Formula  Symmetry  Functional  Calculated VBM–CBM gap [eV]
orthorhombic KCuScSe3  Cmcm  DFT-HSE06  0.0